Simulation summary

Formula & Symmetry & System & Method & Remark & ΔE$_{f}$ [eV] \\
\hline
HfCoSi & P4/nmm, No. 129 & neutral antisite silicon on the cobalt sublattice, 24-atom simulation cell, with respect to the elemental phases & PBEsol & - & 0.71 \\
TiSi$_{2}$C$_{3}$ & Cm, No. 8 & neutral vacancy on the silicon sublattice (site 2 of 4), 48-atom simulation cell, with respect to the elemental phases & LDA & doubtful: it includes the strain energy of another functional's geometry & 5.25 \\
Hf3ZrC2N2 & P4mm & neutral Hf vacancy (site 3 of 3), 32-atom cell, from the pure elements & r2SCAN & doubtful & 3.91 \\
Au$_{5}$Ag$_{2}$In$_{6}$Sb$_{2}$ & P1, No. 1 & neutral vacancy on the antimony sublattice (10-fold site), 30-atom simulation cell, with respect to the elemental phases & r2SCAN & doubtful: it includes the strain energy of another functional's geometry & 0.73 \\
Sc$_{3}$Zr$_{3}$MnSb$_{2}$ & P$\bar{6}$2m, No. 189 & neutral vacancy on the antimony sublattice, 27-atom simulation cell, with respect to the elemental phases & r2SCAN & - & 3.82 \\
Rb2ScAgF6 & Fm-3m & neutral Ag-on-Rb antisite, 30-atom cell, from the pure elements & WC & doubtful: the cell's symmetry or starting geometry may have kept it from a lower structure & 5.20 \\
Zn$_{3}$Al$_{2}$Te$_{6}$ & R3, No. 146 & neutral vacancy on the tellurium sublattice (site 3 of 4), 33-atom simulation cell, with respect to the elemental phases & MACE-MPA-0 (machine-learned potential) & - & 2.83 \\
Y$_{6}$CuBi$_{2}$ & P31m, No. 157 & neutral antisite copper on the yttrium sublattice (14-fold site), 27-atom simulation cell, with respect to the elemental phases & HSE06 & doubtful: it includes the strain energy of another functional's geometry & 0.92 \\
ordered Ge$_{0.5}$Si$_{3}$Sn$_{0.5}$C$_{3}$ & Cm, No. 8 & neutral vacancy on the carbon sublattice (site 4 of 6), 28-atom simulation cell, with respect to the elemental phases & PBEsol & - & 3.51 \\
LaRh2CoGa4 & R-3m & neutral Rh interstitial, 32-atom cell, from the pure elements & HSE06 & doubtful: it includes the strain energy of another functional's geometry & 0.34 \\
Ti$_{2}$Ta$_{2}$Co & I4/mmm, No. 139 & neutral antisite titanium on the tantalum sublattice, 25-atom simulation cell, with respect to the elemental phases & r2SCAN & doubtful: it includes the strain energy of another functional's geometry & -0.08 \\
Pd5Si & Cmcm & neutral Pd vacancy (next to 12 Pd), 36-atom cell, Si-rich & PET-OMat-S (machine-learned potential) & - & 0.65 \\
Pb$_{7}$SnSe$_{3}$Te$_{5}$ & P1, No. 1 & neutral antisite selenium on the lead sublattice (site 5 of 7), 32-atom simulation cell, with respect to the elemental phases & LDA & doubtful: it includes the strain energy of another functional's geometry & 2.00 \\
In3GaAl2As6 & Cm & neutral Al vacancy (site 1 of 2), 36-atom cell, from the pure elements & r2SCAN & - & 4.40 \\
Ti2TaMo2 & R-3m & neutral Ti vacancy, 35-atom cell, from the pure elements & r²SCAN+rVV10 & - & 3.36 \\
Cu$_{3}$VS$_{2}$Te$_{2}$ & Cmm2, No. 35 & neutral antisite copper on the sulfur sublattice, 32-atom simulation cell, with respect to the elemental phases & r²SCAN+D3(BJ) & - & 4.42 \\
ScHfGa$_{6}$ & P4/mmm, No. 123 & neutral vacancy on the scandium sublattice, 32-atom simulation cell, with respect to the elemental phases & PBEsol & doubtful & 2.36 \\
LiCl2 & P-1 & neutral Cl vacancy (1-fold site), 24-atom cell, Li-rich & HSE06 & doubtful: it includes the strain energy of another functional's geometry & -1.02 \\
PdNi$_{2}$Ge$_{2}$Si & P4mm, No. 99 & neutral vacancy on the palladium sublattice, 24-atom simulation cell, with respect to the elemental phases & LDA & doubtful: it includes the strain energy of another functional's geometry & 1.61 \\
Ca$_{2}$Zn$_{3}$InGa$_{4}$ & P$\bar{4}$m2, No. 115 & neutral interstitial hydrogen, 30-atom simulation cell, with respect to the elemental phases & PET-OMAD-S (machine-learned potential) & - & 0.30 \\
Ta$_{2}$Ru & Cmcm, No. 63 & neutral antisite tantalum on the ruthenium sublattice, Ru-rich limit, 36-atom supercell & HSE06 & doubtful: it includes the strain energy of another functional's geometry & 0.81 \\
ordered Hf$_{0.75}$Zr$_{0.25}$N & R3m, No. 160 & neutral vacancy on the hafnium sublattice (site 1 of 3), 32-atom simulation cell, with respect to the elemental phases & r2SCAN & - & 3.26 \\
ordered Ga$_{2.5}$Al$_{0.5}$NP$_{2}$ & Cm, No. 8 & neutral antisite phosphorus on the gallium sublattice (site 5 of 5), 36-atom simulation cell, with respect to the elemental phases & r²SCAN+SOC & doubtful: it includes the strain energy of another functional's geometry & 2.42 \\
TiAuZn$_{2}$ & Fm$\bar{3}$m, No. 225 & neutral vacancy on the zinc sublattice, 32-atom simulation cell, with respect to the elemental phases & r2SCAN & - & 0.41 \\